* TlLa2TaMo2O12 in P-1, temperature: 300: Boltzmann equation in r2SCAN average lattice thermal conductivity at room temperature from the Boltzmann transport equation with r2SCAN 0.79 W m⁻¹ K⁻¹, smallest principal value of the lattice thermal conductivity tensor at room temperature from the Boltzmann transport equation with r²SCAN 0.54 W m⁻¹ K⁻¹, anisotropy factor κ_lat(max)/κ_lat(min) at room temperature from the BTE with the r2SCAN meta-GGA 1.86, average frequency-normalised phonon broadening at room temperature at the r2SCAN level 5.9 %, fraction of the phonon thermal conductivity carried by interband tunneling at room temperature (r2SCAN BTE) 59.76 %
* AsTe2 in P21/c, temperature: 300: Boltzmann equation in r2SCAN+rVV10 average lattice thermal conductivity at room temperature from the Boltzmann transport equation with r2SCAN 0.86 W m⁻¹ K⁻¹, smallest principal value of the lattice thermal conductivity tensor at room temperature from the Boltzmann transport equation with r²SCAN 0.50 W m⁻¹ K⁻¹, anisotropy factor κ_lat(max)/κ_lat(min) at room temperature from the BTE with the r2SCAN meta-GGA 2.24, average frequency-normalised phonon linewidth at room temperature (Boltzmann transport, r2SCAN) 2.06 %, fraction of the phonon thermal conductivity carried by interband tunneling at room temperature (r2SCAN BTE) 13.37 %
* lithium beryllium aluminum sulfide LiBe2AlS4 in Pc, temperature: 300, grain: 20: Boltzmann equation in r2SCAN average lattice thermal conductivity at room temperature from the Boltzmann transport equation with r2SCAN 27.18 W m⁻¹ K⁻¹, smallest principal value of the lattice thermal conductivity tensor at room temperature from the Boltzmann transport equation with r²SCAN 25.19 W m⁻¹ K⁻¹, anisotropy factor κ_lat(max)/κ_lat(min) at room temperature from the BTE with the r2SCAN meta-GGA 1.16, average frequency-normalised phonon linewidth at room temperature (Boltzmann transport, r2SCAN) 0.69 %, fraction of the phonon thermal conductivity carried by interband tunneling at room temperature (r2SCAN BTE) 0.50 %, direction-averaged κ_L (r2SCAN, 300 K, 20 nm grains) 5.1 W m⁻¹ K⁻¹
* CdMn3SeS3 in P3m1, temperature: 300: Boltzmann equation in r2SCAN (remark: without scattering by spins) average lattice thermal conductivity at room temperature from the Boltzmann transport equation with r2SCAN 4.98 W m⁻¹ K⁻¹, lowest directional κ_L at room temperature (r2SCAN) 2.54 W m⁻¹ K⁻¹, lattice thermal conductivity anisotropy κ_max/κ_min at room temperature (r2SCAN) 2.4
* indium aluminum tin telluride In2Al2SnTe4 in C2, temperature: 300: Boltzmann equation in r2SCAN+rVV10 average lattice thermal conductivity at room temperature from the Boltzmann transport equation with r2SCAN 3.70 W m⁻¹ K⁻¹, smallest principal value of the lattice thermal conductivity tensor at room temperature from the Boltzmann transport equation with r²SCAN 3.19 W m⁻¹ K⁻¹, anisotropy factor κ_lat(max)/κ_lat(min) at room temperature from the BTE with the r2SCAN meta-GGA 1.35, average frequency-normalised phonon linewidth at room temperature (Boltzmann transport, r2SCAN) 1.00 %, fraction of the phonon thermal conductivity carried by interband tunneling at room temperature (r2SCAN BTE) 1.00 %
* half-Heusler TiNiGe in F-43m, temperature: 300, grain: 20: Boltzmann equation in r2SCAN+rVV10 average lattice thermal conductivity at room temperature from the Boltzmann transport equation with r2SCAN 26.82 W m⁻¹ K⁻¹, smallest principal value of the lattice thermal conductivity tensor at room temperature from the Boltzmann transport equation with r²SCAN 26.82 W m⁻¹ K⁻¹, anisotropy factor κ_lat(max)/κ_lat(min) at room temperature from the BTE with the r2SCAN meta-GGA 1.00, average frequency-normalised phonon linewidth at room temperature (Boltzmann transport, r2SCAN) 0.31 %, fraction of the phonon thermal conductivity carried by interband tunneling at room temperature (r2SCAN BTE) 0.29 %, average κ_lat (r2SCAN+vdW, 300 K, grain size 20 nm) 8.21 W m⁻¹ K⁻¹
* potassium aluminum tin phosphide KAl3SnP4 in R3m, temperature: 300: Boltzmann equation in r2SCAN+rVV10 average lattice thermal conductivity at room temperature from the Boltzmann transport equation with r2SCAN 11.86 W m⁻¹ K⁻¹, lattice thermal conductivity along the least conductive direction at room temperature (dispersion-corrected r2SCAN) 2.10 W m⁻¹ K⁻¹, r2SCAN+rVV10 anisotropy ratio (max/min) of the lattice thermal conductivity at room temperature 8, r2SCAN+vdW average phonon linewidth-to-frequency ratio at room temperature 0.5 %, fraction of the phonon thermal conductivity carried by interband tunneling at room temperature (r2SCAN BTE) 0.62 %
* HfGeO4 in I41/amd, temperature: 300: Boltzmann equation in r2SCAN average lattice thermal conductivity at room temperature from the Boltzmann transport equation with r2SCAN 12.98 W m⁻¹ K⁻¹, smallest principal value of the lattice thermal conductivity tensor at room temperature from the Boltzmann transport equation with r²SCAN 12.28 W m⁻¹ K⁻¹, anisotropy factor κ_lat(max)/κ_lat(min) at room temperature from the BTE with the r2SCAN meta-GGA 1.17, average frequency-normalised phonon linewidth at room temperature (Boltzmann transport, r2SCAN) 1.38 %, fraction of the phonon thermal conductivity carried by interband tunneling at room temperature (r2SCAN BTE) 2.85 %